Relaxed structures from a DFT study of O on P's site at the P core of the perfect 60° dislocation in InP (F-43m)

They can include metastable forms and reference structures, such as a clean host or a free molecule. Learned potentials proposed many of the starting structures, and made any amorphous part.

The defect in the dipole's cell (In288OP287, net moment 1 μB), relaxed in r2SCAN:
576
Lattice="19.6787 -20.5315 -0.9592 23.5939 20.5315 0.4259 0 0 16.707" pbc="T T T"
P 23.939 -3.864 -0.051
In 19.051 -2.984 -0.048
In 26.349 -3.003 -0.048
P 21.715 -7.269 0.131
P 29.092 -7.208 0.143
In 24.123 -6.427 0.098
P 16.704 -3.878 0.065
P 31.576 -3.58 0.095
P 21.515 -17.546 0.201
In 23.977 -16.688 0.199
P 24.141 -14.116 0.221
In 26.589 -13.29 0.229
P 26.647 -10.699 0.194
In 21.782 -9.831 0.201
In 29.079 -9.824 0.221
In 16.904 -6.418 0.218
In 31.516 -6.238 0.195
In 16.813 -16.686 0.262
P 16.952 -14.131 0.331
In 19.35 -13.251 0.258
P 19.381 -10.694 0.261
P 11.367 -0.619 0.342
In 14.621 -9.843 0.399
P 14.545 -7.312 0.416
In 34.202 -2.897 0.407
P 12.238 -10.695 0.539
In 12.046 -3.069 0.476
P 42.138 -0.474 0.576
In 37.476 0.437 0.61
In 9.803 -6.561 0.668
P 35.003 -0.419 0.691
P 7.404 -7.328 0.755
P 9.769 -4.061 0.843
P 38.004 2.959 0.764
In 5.292 -2.968 0.9
In 33.454 4.066 0.938
In 35.858 7.318 0.887
P 33.444 6.573 0.998
P 5.872 -0.472 1.072
In 1.322 0.454 1.1
P 31.097 3.18 1.067
In 31.019 10.688 1.098
In 8.367 0.225 1.229
P 9.192 2.736 1.237
In 28.665 7.351 1.17
P 28.622 9.874 1.2
In 11.774 3.539 1.307
P 11.768 6.205 1.27
P 26.318 6.416 1.3
In 14.18 7.184 1.327
P 14.203 9.805 1.261
P 21.484 9.804 1.339
In 16.639 10.66 1.325
In 23.881 10.681 1.301
P 16.719 13.246 1.326
P 23.934 13.236 1.336
In 26.325 14.135 1.284
In 26.455 3.872 1.356
P 19.122 6.382 1.384
In 21.525 7.243 1.369
In 19.165 14.087 1.362
P 19.391 16.651 1.428
P 26.49 16.68 1.371
In 21.85 17.54 1.43
P 16.873 2.949 1.454
P 24.116 2.95 1.47
In 19.278 3.817 1.477
P 14.918 -0.541 1.561
P 22.174 -0.475 1.735
P 29.328 -0.428 1.717
In 17.274 0.398 1.663
In 24.536 0.418 1.717
In 22.67 -3.003 2.013
In 31.428 0.855 2.022
P 20.287 -3.859 2.057
P 27.683 -3.818 2.076
In 15.502 -3.001 2.143
In 30.122 -2.905 2.122
P 25.378 -7.265 2.198
In 20.492 -6.411 2.214
In 27.799 -6.397 2.214
P 17.937 -17.576 2.343
In 20.36 -16.672 2.298
P 20.526 -14.112 2.341
In 22.946 -13.252 2.308
P 22.994 -10.684 2.291
P 30.279 -10.745 2.322
In 25.418 -9.843 2.276
P 18.112 -7.281 2.301
P 32.728 -7.175 2.307
In 15.809 -13.238 2.431
In 18.193 -9.829 2.354
P 15.81 -10.7 2.47
In 13.354 -6.471 2.518
In 35.199 -6.396 2.452
P 13.216 -3.948 2.537
P 35.388 -3.816 2.503
In 11.041 -9.88 2.642
In 37.906 -2.995 2.563
P 10.999 -7.368 2.724
P 38.566 -0.488 2.692
In 41.022 0.426 2.672
In 34.054 0.68 2.821
In 6.273 -6.435 2.854
In 8.672 -2.958 2.876
In 36.953 3.927 2.866
P 6.336 -3.908 2.966
O 8.729 -0.838 3.013
P 34.562 3.163 3.004
P 37.012 6.455 2.959
In 32.263 7.381 3.102
P 2.446 -0.442 3.187
P 5.483 2.958 3.24
In 29.922 4.048 3.167
P 29.874 6.556 3.245
P 32.219 9.893 3.173
In 4.938 0.414 3.253
In 7.996 3.757 3.272
P 8.111 6.345 3.28
In 10.57 7.164 3.335
In 13.003 10.73 3.333
In 27.446 10.724 3.301
P 13.188 2.869 3.419
P 27.654 3.005 3.45
P 15.468 6.382 3.432
In 25.121 7.276 3.393
P 17.865 9.812 3.419
P 25.07 9.824 3.383
In 20.285 10.665 3.428
P 20.358 13.229 3.448
P 27.473 13.259 3.358
In 22.774 14.108 3.436
In 15.598 3.806 3.511
In 22.908 3.835 3.547
P 22.743 6.389 3.46
In 17.89 7.239 3.463
P 22.996 16.663 3.511
In 25.417 17.582 3.488
In 13.727 0.338 3.615
P 20.53 2.96 3.586
P 18.564 -0.461 3.791
P 25.768 -0.481 3.841
In 20.936 0.417 3.79
In 28.084 0.492 3.767
P 23.939 -3.862 4.127
In 19.063 -2.981 4.129
In 26.349 -3.001 4.128
P 16.721 -3.886 4.236
P 21.716 -7.269 4.308
P 29.092 -7.207 4.319
In 24.123 -6.425 4.275
P 31.576 -3.579 4.272
P 21.52 -17.547 4.379
In 16.812 -16.684 4.441
In 23.984 -16.683 4.366
P 24.143 -14.113 4.395
In 26.594 -13.292 4.406
In 19.349 -13.249 4.435
P 19.381 -10.692 4.438
P 26.648 -10.701 4.371
In 21.783 -9.831 4.378
In 29.079 -9.824 4.397
In 16.912 -6.426 4.391
In 31.517 -6.237 4.372
P 11.554 -0.63 4.388
P 16.952 -14.129 4.509
In 14.626 -9.851 4.569
P 14.554 -7.322 4.582
In 34.202 -2.897 4.584
P 12.24 -10.696 4.707
In 12.058 -3.089 4.652
In 9.785 -6.496 4.788
P 42.143 -0.472 4.756
In 37.476 0.438 4.787
P 7.402 -7.31 4.929
P 9.728 -3.978 4.915
P 35.003 -0.419 4.868
In 9.043 0.151 4.928
P 38.003 2.96 4.941
In 5.351 -2.913 5.075
In 33.453 4.068 5.114
In 35.857 7.318 5.062
P 6.242 -0.5 5.233
P 31.096 3.182 5.243
P 33.444 6.574 5.173
In 1.329 0.449 5.28
P 9.279 2.773 5.285
In 28.668 7.357 5.347
In 31.022 10.704 5.275
P 11.786 6.253 5.44
P 14.211 9.821 5.438
P 28.626 9.882 5.377
In 11.805 3.616 5.456
In 26.457 3.875 5.533
P 26.321 6.42 5.478
In 14.199 7.206 5.505
In 21.531 7.251 5.546
P 21.49 9.811 5.515
In 16.647 10.669 5.503
In 23.887 10.689 5.478
P 23.949 13.244 5.514
P 16.723 13.253 5.504
In 19.17 14.091 5.541
In 26.343 14.148 5.462
P 16.885 2.96 5.635
P 24.118 2.952 5.648
P 19.128 6.392 5.562
P 19.396 16.654 5.607
P 26.544 16.693 5.554
In 21.856 17.542 5.61
In 19.288 3.829 5.657
P 15.017 -0.538 5.766
P 22.176 -0.473 5.917
P 29.326 -0.427 5.894
In 17.346 0.42 5.864
In 24.538 0.419 5.896
P 20.29 -3.859 6.236
In 22.674 -3.001 6.192
In 31.426 0.856 6.195
P 27.683 -3.817 6.253
In 15.517 -3.019 6.31
In 30.122 -2.904 6.298
P 25.379 -7.265 6.375
In 20.493 -6.412 6.392
In 27.799 -6.397 6.391
P 17.939 -17.573 6.52
In 20.362 -16.669 6.471
P 20.526 -14.11 6.518
In 22.947 -13.251 6.483
P 22.995 -10.683 6.468
P 30.279 -10.743 6.499
In 18.192 -9.828 6.532
In 25.42 -9.843 6.452
P 18.112 -7.281 6.481
P 32.729 -7.172 6.484
In 15.808 -13.235 6.608
P 15.808 -10.697 6.649
In 35.2 -6.394 6.629
In 13.361 -6.494 6.682
P 13.232 -3.975 6.698
P 35.389 -3.814 6.68
In 37.907 -2.992 6.74
In 11.035 -9.859 6.795
P 10.983 -7.342 6.848
In 41.022 0.428 6.849
P 38.566 -0.485 6.87
In 6.273 -6.437 7.041
In 34.051 0.681 6.996
In 36.952 3.929 7.042
In 8.738 -3.134 7.105
P 37.012 6.457 7.134
P 6.35 -3.909 7.154
P 34.561 3.164 7.18
P 2.523 -0.446 7.329
In 5.047 0.401 7.298
In 29.922 4.048 7.344
In 32.263 7.383 7.276
P 32.217 9.896 7.346
P 9.525 -0.7 7.376
P 5.508 2.952 7.394
In 8.031 3.689 7.381
P 8.125 6.303 7.434
P 29.874 6.557 7.422
In 10.569 7.166 7.513
In 13.004 10.733 7.511
In 27.446 10.722 7.478
P 27.474 13.257 7.54
P 13.152 2.844 7.578
P 27.654 3.004 7.628
P 15.462 6.366 7.609
P 22.743 6.39 7.638
In 17.883 7.231 7.641
In 25.12 7.276 7.57
P 17.865 9.807 7.596
P 25.069 9.824 7.56
In 20.285 10.664 7.605
P 20.363 13.229 7.624
In 22.781 14.11 7.611
In 13.588 0.273 7.691
In 15.569 3.78 7.688
In 22.908 3.836 7.725
P 23.013 16.665 7.684
In 25.439 17.587 7.651
P 20.531 2.96 7.765
In 28.084 0.492 7.945
P 18.58 -0.462 7.992
P 25.768 -0.482 8.021
In 20.948 0.42 7.981
P 23.94 -3.864 8.306
In 19.064 -2.986 8.308
In 26.35 -3.002 8.307
P 16.718 -3.886 8.418
P 31.574 -3.579 8.448
P 21.534 -17.547 8.545
In 24 -16.692 8.525
P 26.652 -10.713 8.54
P 21.715 -7.268 8.487
P 29.091 -7.208 8.496
In 24.124 -6.428 8.454
In 31.516 -6.237 8.549
P 11.409 -0.675 8.533
In 16.811 -16.68 8.616
P 24.149 -14.121 8.563
In 26.603 -13.311 8.559
In 19.348 -13.247 8.612
P 19.38 -10.69 8.617
In 21.782 -9.83 8.555
In 29.079 -9.824 8.574
In 16.907 -6.426 8.57
P 16.95 -14.126 8.687
In 14.621 -9.85 8.749
P 14.547 -7.32 8.763
In 12.057 -3.111 8.802
In 34.2 -2.896 8.76
P 12.231 -10.685 8.867
P 42.17 -0.472 8.916
In 9.814 -6.606 8.987
P 34.998 -0.417 9.044
In 37.47 0.442 8.962
P 7.403 -7.334 9.108
P 9.784 -4.12 9.143
P 38.002 2.964 9.118
In 35.854 7.326 9.231
In 5.353 -2.944 9.27
In 33.453 4.068 9.29
P 33.443 6.574 9.348
In 1.369 0.447 9.415
P 31.097 3.179 9.419
P 6.078 -0.468 9.461
In 8.611 0.386 9.478
P 9.237 2.894 9.533
In 28.664 7.348 9.525
In 31.014 10.684 9.453
In 11.81 3.604 9.644
P 11.783 6.248 9.616
P 14.211 9.82 9.614
P 28.618 9.871 9.555
In 26.34 14.146 9.642
In 26.454 3.871 9.711
P 19.121 6.383 9.739
P 26.316 6.415 9.655
In 14.195 7.204 9.68
In 21.524 7.245 9.723
P 21.487 9.806 9.693
In 16.647 10.668 9.679
In 23.885 10.686 9.656
P 23.947 13.242 9.692
P 16.725 13.252 9.679
In 19.172 14.091 9.715
P 26.538 16.693 9.735
P 24.115 2.949 9.826
P 16.866 2.95 9.811
In 19.273 3.818 9.832
P 19.403 16.654 9.78
In 21.865 17.544 9.778
P 14.927 -0.553 9.886
In 17.273 0.402 10.02
P 22.177 -0.476 10.104
P 29.327 -0.429 10.071
In 24.538 0.417 10.078
P 20.287 -3.861 10.418
P 27.683 -3.82 10.431
In 22.671 -3.005 10.371
In 31.427 0.855 10.377
In 15.498 -3.013 10.485
In 30.122 -2.906 10.476
In 20.368 -16.671 10.637
P 22.997 -10.686 10.641
In 25.425 -9.857 10.626
P 25.381 -7.276 10.551
In 20.489 -6.413 10.57
In 27.799 -6.4 10.569
P 17.944 -17.574 10.69
P 20.531 -14.111 10.69
In 22.953 -13.253 10.652
P 30.28 -10.739 10.677
In 18.188 -9.827 10.71
P 18.106 -7.28 10.661
P 32.729 -7.172 10.66
In 15.805 -13.234 10.787
P 15.803 -10.695 10.829
In 35.2 -6.395 10.804
In 13.357 -6.485 10.868
P 13.215 -3.965 10.878
P 35.388 -3.814 10.853
In 37.905 -2.992 10.909
In 11.046 -9.902 10.987
P 38.569 -0.486 11.036
In 41.026 0.428 11.002
P 11.006 -7.395 11.058
In 6.28 -6.448 11.217
In 34.054 0.682 11.176
In 36.95 3.936 11.218
P 6.366 -3.916 11.342
In 8.763 -3.169 11.267
P 37.006 6.466 11.308
P 34.561 3.165 11.356
P 2.461 -0.439 11.522
In 4.94 0.444 11.537
In 29.922 4.043 11.521
In 32.261 7.374 11.454
P 32.218 9.885 11.524
P 9.515 -0.729 11.636
P 5.491 2.976 11.585
In 8.001 3.774 11.622
P 8.114 6.359 11.633
P 29.872 6.55 11.599
In 10.575 7.171 11.692
In 25.116 7.272 11.747
P 25.067 9.822 11.738
In 13.005 10.734 11.688
In 27.443 10.72 11.656
P 27.476 13.256 11.717
P 13.144 2.835 11.763
P 27.653 3.001 11.804
P 15.456 6.363 11.785
P 22.738 6.386 11.814
In 17.878 7.227 11.818
P 17.862 9.803 11.773
In 20.282 10.66 11.782
P 20.359 13.226 11.801
In 22.775 14.107 11.788
In 25.427 17.582 11.833
In 13.563 0.258 11.857
P 20.521 2.956 11.941
In 15.559 3.777 11.867
In 22.9 3.831 11.901
P 23.003 16.663 11.861
In 28.085 0.489 12.123
P 18.539 -0.465 12.153
P 25.77 -0.485 12.199
In 20.916 0.413 12.15
P 23.94 -3.867 12.482
In 19.05 -2.984 12.484
In 26.349 -3.005 12.484
In 24.123 -6.431 12.627
P 16.704 -3.881 12.595
P 31.577 -3.58 12.625
P 21.521 -17.543 12.724
In 23.982 -16.669 12.712
P 24.143 -14.105 12.747
P 26.651 -10.707 12.729
In 21.783 -9.835 12.73
P 21.715 -7.272 12.662
P 29.092 -7.21 12.674
In 16.902 -6.421 12.75
In 31.517 -6.238 12.726
In 16.814 -16.685 12.789
In 19.351 -13.251 12.786
In 26.598 -13.301 12.769
P 19.38 -10.693 12.792
In 29.08 -9.827 12.755
P 11.403 -0.642 12.786
P 16.952 -14.129 12.862
In 14.619 -9.844 12.931
P 14.542 -7.314 12.95
In 34.204 -2.896 12.936
In 12.053 -3.092 12.99
P 12.235 -10.695 13.069
P 42.124 -0.473 13.092
In 37.482 0.44 13.135
In 9.818 -6.617 13.171
P 35.009 -0.419 13.219
P 7.405 -7.339 13.286
P 9.792 -4.13 13.325
P 38.004 2.964 13.29
In 5.347 -2.945 13.449
In 35.857 7.319 13.419
In 33.454 4.066 13.468
P 33.444 6.572 13.527
P 6.037 -0.461 13.646
In 1.298 0.461 13.594
P 31.097 3.179 13.597
In 31.015 10.679 13.629
In 8.576 0.371 13.719
P 9.219 2.882 13.728
In 28.663 7.346 13.701
P 28.618 9.868 13.731
In 11.794 3.594 13.825
P 11.777 6.24 13.796
P 26.315 6.413 13.831
P 14.207 9.814 13.791
In 23.882 10.684 13.833
In 26.338 14.142 13.818
In 26.453 3.868 13.886
P 19.117 6.379 13.916
In 14.189 7.198 13.857
In 21.521 7.242 13.9
P 21.484 9.803 13.87
In 16.643 10.663 13.855
P 16.72 13.248 13.855
P 23.944 13.24 13.868
In 19.165 14.087 13.891
P 26.534 16.69 13.911
P 16.858 2.947 13.989
P 24.114 2.947 14
In 19.266 3.814 14.01
P 19.388 16.651 13.955
In 21.844 17.54 13.95
P 14.899 -0.55 14.08
P 29.33 -0.429 14.248
In 17.253 0.397 14.199
In 24.53 0.414 14.25
P 22.167 -0.478 14.269
In 22.667 -3.006 14.544
In 31.431 0.853 14.549
P 20.282 -3.861 14.589
P 27.684 -3.819 14.607
P 25.379 -7.266 14.728
In 20.489 -6.414 14.745
In 27.8 -6.398 14.745
In 15.491 -3.007 14.667
In 30.123 -2.906 14.652
In 20.361 -16.673 14.822
In 22.946 -13.253 14.84
P 22.995 -10.685 14.821
In 25.419 -9.843 14.806
P 18.107 -7.279 14.836
P 32.727 -7.177 14.838
P 17.939 -17.576 14.87
P 20.526 -14.113 14.869
P 30.277 -10.753 14.856
In 18.19 -9.828 14.886
In 15.809 -13.235 14.962
P 15.805 -10.696 15.005
In 35.197 -6.397 14.982
P 35.387 -3.817 15.032
In 13.348 -6.472 15.052
P 13.205 -3.95 15.07
In 37.904 -2.994 15.091
In 11.042 -9.882 15.178
P 38.565 -0.487 15.219
In 41.022 0.426 15.198
P 10.993 -7.37 15.264
In 34.058 0.68 15.349
In 6.278 -6.445 15.389
In 8.773 -3.178 15.443
In 36.954 3.928 15.396
P 6.368 -3.915 15.516
P 34.563 3.163 15.534
P 37.012 6.456 15.49
In 32.263 7.376 15.632
P 2.393 -0.438 15.686
In 4.842 0.463 15.68
In 29.922 4.044 15.698
P 32.219 9.887 15.702
P 5.469 2.974 15.763
In 7.998 3.715 15.843
P 8.112 6.316 15.828
P 29.873 6.552 15.776
In 27.445 10.719 15.831
P 9.491 -0.737 15.877
P 13.134 2.83 15.943
In 10.567 7.152 15.877
In 25.118 7.272 15.923
P 17.858 9.799 15.949
P 25.068 9.821 15.914
In 13.001 10.727 15.866
P 27.475 13.255 15.893
P 27.653 3.002 15.98
In 15.554 3.771 16.047
P 15.452 6.357 15.963
P 22.74 6.386 15.99
In 17.875 7.223 15.996
In 20.278 10.657 15.959
P 20.352 13.223 15.977
In 22.768 14.103 15.962
P 22.982 16.66 16.033
In 25.398 17.578 15.997
In 13.526 0.253 16.06
P 20.525 2.956 16.114
In 22.904 3.831 16.076
P 18.545 -0.466 16.321
In 20.92 0.413 16.322
In 28.084 0.491 16.297
P 25.768 -0.483 16.371
